Calculated properties

[rVV10] As7BiS12 in #6, +0.8% biaxial strain parallel to (010): calculated band gap = 0.91 eV
[AM05] Au2Se in #224: volume = 29.3 Å³/atom
[SevenNet-l3i5 (machine-learned potential)] PdPtV6 in #200: volume = 13.9 Å³/atom
[r2SCAN+D3(BJ)] C5N4 in #161, +2.25% shear deformation between [1-100] and [11-20] (remark: doubtful): hole mass (harmonic mean over directions) = 2.709 m_e
[MACE-MPA-0 (machine-learned potential)] Co6MoNb in #123 (remark: without LO-TO splitting): top optical phonon = 212 cm-1
[MS-PBEl] BaCaSr2Te4 in #10: volume = 39.2 Å³/atom
[hybrid DFT (HSE06)] CaP2SrZn in #36, -1% biaxial strain parallel to (001): longest distance from P to its first shell of neighbours = 3.112 Å, strain normal to the (001) plane = 1.078 %
[DFT (r2SCAN)] PPdPt2Te in #11: density of states within about 0.2 eV of the Fermi level = 0.409 states/eV per atom
[SevenNet-l3i5 (machine-learned potential)] F6PdRb in #166 (remark: without LO-TO splitting): top optical phonon = 590 cm-1
[DFT (r2SCAN)] As2LiNi2 in #139: volume = 15.1 Å³/atom
[r2SCAN+D3(BJ)] S2Se4V2W in #8, keeping the WMo2S2Se4 lattice: density of states within about 0.2 eV of the Fermi level = 0.428 states/eV per atom
[DFT-PBEsol] AuCuPd4Sn2 in #47: volume = 15.8 Å³/atom
[r2SCAN+D3(BJ)] C8H9N3O2Se2 in #2: shear modulus (Hill average) = 6.46 GPa, Young's modulus (Hill average) = 16.79 GPa, Poisson's ratio (Hill average) = 0.300
[r2SCAN+rVV10] rhombohedral graphite (C) in R-3m, at 4 GPa: change in volume = -6.896 %
[DFT-PBEsol] Ga2MgN4Sn in #25, -2.4% strain applied along the [010] axis: volume = 12.5 Å³/atom
[PET-MAD-S 1.6 (machine-learned potential)] B4VW in #47: lowest optical phonon at the zone centre (negative if imaginary) = 149.0 cm⁻¹